First-principles data

Formula, Case, Method, Remark, Result
an adlayer of CH on Si-terminated ZrSi2(021) (axes c < a < b), 0.92 nm² cell, optB88-vdW//rev-vdW-DF2, not checked against measurements; the surface itself rearranges, "E_form per adsorbate (mean, 8.7 nm⁻², reference states CH4(g), H2(g)) 1.42 eV; E_form per adsorbate (mean, 10.9 nm⁻², reference states CH4(g), H2(g)) 1.57 eV"
wurtzite Zn0.67Mg0.33O with 8.33% of the anions replaced by Se, "stress-free, one quasi-random Zn32Mg16O44Se4 cell, single domain", HSE, not checked against measurements, "e33 piezoelectric coefficient 1.25 C/m²; e31 piezoelectric coefficient -0.51 C/m²; e15 piezoelectric coefficient -0.40 C/m²; e31,f -1.10 C/m²"
third intermediate in the aqueous cleavage of the Si-N bond of Si(NH2)3-N(SiH3)2 (a cluster model of silicon nitride) by water (helped by NH3), "3 further explicit waters, etchant at 1 mol/L, associative path; at this point: adduct", ωB97M-V/SMD//B3LYP-D4, -, WBI of the Si–N bond to the leaving group 0.55; intrinsic atomic orbital partial charge on the central silicon atom 1.68 e; IAO charge on the leaving N -1.32 e; WBI of the newly formed Si–O bond 0.82
amorphous InGaZnO4, "O atom (bonded to 2 In, 1 Ga and 1 Zn; 3.42 Å from the defect) at interstitial H (charge +1; as a hydroxyl; nearest metals Ga at 2.3 Å, In at 2.6 Å, Ga at 2.6 Å, Zn at 2.7 Å and Ga at 2.9 Å)", r²SCAN, such values missed their lab check; a learned potential made the glass, electric quadrupole coupling constant C_Q of the O-17 nucleus 2.04 MHz; electric field gradient asymmetry parameter 0.83
"F-transfer step from adsorbed CF2 to the W(110) surface, CF2* → CF* + F*", -, rev-vdW-DF2, not checked against measurements, reaction energy with each species adsorbed separately -2.46 eV
bare RuAl(110), "surface Al atom (bonded to 6 Ru and Al, and to O of the adsorbate; 0.2 Å above the adsorbate-free surface's top heavy atom) beside reacted RuO4 (split into O2Ru (on Al and Ru) and 2 × O (on Al and Ru)), coverage 1.00 per nm²", PBEsol ΔSCF on r²SCAN+rVV10 geometries, "its lab check passed, but had no case like this; other products may be lower", ΔBE(Al 2p3/2) vs. the substrate peak 0.48 eV
clean Cu(111) surface, "surface Cu atom (bonded to H and 9 Cu, and to Si of the adsorbate; 0.1 Å above the adsorbate-free surface's top heavy atom; one of 2 alike) beside intact adsorbed SiH3(NiPr2), coverage 1.14 per nm²", r²SCAN ΔSCF on r²SCAN+rVV10 geometries, "its lab check passed, but had no case like this; at best metastable, as a reacted form is lower", "Cu 2p3/2 core-level binding energy (CLBE, Fermi-level reference, aligned to one measured peak) 933.31 eV; ΔBE(Cu 2p3/2) vs. the substrate peak 0.51 eV; initial-state part of BE(Cu 2p3/2) − BE(substrate Cu 2p3/2) 0.71 eV; relaxation contribution to the Cu 2p3/2 chemical shift with respect to the substrate peak -0.20 eV"
dimerized Si(100)-(2×1) surface saturated with one H atom per dimer atom, "reaction Si-H* + RuO4 → Si-(RuO4·H)*, 1.18 nm² cell, gas at 10 Pa", transition-state theory on r²SCAN+rVV10, "this method missed its lab check on sticking probabilities; a lower path may exist; a lower, reacted state exists; an electron probably moves on adsorption; with estimated vibrations", "log10(A / s⁻¹) for the reaction from the adsorbed state at 250 °C 11.6; log10 of the surface reaction rate constant relative to the adsorbed state, k in s⁻¹, T = 250 °C 9.7"
(101) surface of α-cristobalite SiO2 with a single-silanol density of 4.9 nm⁻², "etch step (*O)2SiF2 + H2O(g) + H2O(g) → (*O)SiF2(OH) + *OH + H2O(g) (H2O breaking the Si-O back bond, with a second H2O as the proton's relay; once the site has reacted with 1 HF), 1.63 nm² cell", RPBE//r²SCAN+rVV10, not checked against measurements, co-adsorption energy of the two reactant molecules (negative if bound) -0.59 eV; reaction energy from separated reactants to separated products 0.27 eV; ΔEr for the most favorable site identified (isolated reactants → isolated products) -0.04 eV; ΔE (separated reactants → adsorbed products) 0.01 eV; energy required to desorb the volatile reaction product 0.26 eV
reaction Nb(CH3NCH2)(N(CH3)2)4* → Nb(N(CH3)2)4* + CH3NCH2* on Si-terminated NbSi2(10-12), -, RPBE//rev-vdW-DF2, "the barrier may be far too high, as the path may not begin at the reactant's lowest pose", "intrinsic activation energy of the surface step, from the adsorbed reactant 0.85 eV"
amorphous indium gallium zinc oxide with an atomic ratio of In:Ga:Zn = 5:1:6, "O atom (bonded to 2 In and 2 Zn; 3.08 Å from the defect) at interstitial H (charge +1; as a hydroxyl; nearest metals Zn at 2.2 Å, Zn at 2.5 Å, In at 2.6 Å, In at 2.7 Å and Ga at 2.9 Å)", HSE06 on r²SCAN geometries, such values missed their lab check; a learned potential made the glass, electric quadrupole coupling constant C_Q of the O-17 nucleus 3.69 MHz
amorphous In-Zn-O with In:Zn = 2:1, "O atom (bonded to 4 In at 2.13 to 2.26 Å), defect-free, quenched sample 2", LAK on r²SCAN geometries, such values missed their lab check; a learned potential made the glass, electric quadrupole coupling constant C_Q of the O-17 nucleus 4.06 MHz
B-substituted wurtzite Al0.75Sc0.25N (2.08% cation-site substitution), "stress-free, one quasi-random Al35Sc12BN48 cell", LDA, the same calculation in r2SCAN+rVV10 missed its lab check, high-frequency relative permittivity ε∞ perpendicular to c 5.18; high-frequency dielectric constant parallel to the c axis 5.45
the gas-phase dissociative electron attachment e⁻ + SbCl2 → SbCl⁻ + Cl, -, PBE0-D3(BJ)//ωB97X-D3(BJ), not checked against measurements, 0 K thermochemical threshold energy 1.76 eV
two-atom system of uncharged H and Al in free space, "lowest electronic state found, relative to the separate atoms", scalar-relativistic LDA, not checked against measurements, potential energy of interaction with the atoms 0.25 Å apart 216.4 eV; potential energy of interaction with the atoms 0.3 Å apart 148.9 eV; potential energy of interaction with the atoms 0.35 Å apart 108.1 eV; potential energy of interaction with the atoms 0.4 Å apart 81.88 eV; potential energy of interaction with the atoms 0.45 Å apart 63.92 eV; potential energy of interaction with the atoms 0.5 Å apart 50.86 eV
amorphous indium gallium zinc oxide with an atomic ratio of In:Ga:Zn = 1:1:4, "In atom (bonded to 5 O; 3.80 Å from the defect) at an O vacancy (charge +2; the missing O was bonded to 2 In and 2 Zn; nearest metals Zn at 2.4 Å, In at 2.4 Å, In at 2.4 Å, Zn at 2.9 Å and Zn at 3.4 Å)", r²SCAN, "not checked against measurements; a learned potential made the glass; without the cell's charged background, about 0.2 eV higher per unit of positive charge; with the core hole its sign may differ", initial-state In 1s core-level binding energy shift relative to the In average in the defect-free film 0.28 eV; initial-state chemical shift of the In 1s XPS binding energy from the same atom's defect-free value 0.16 eV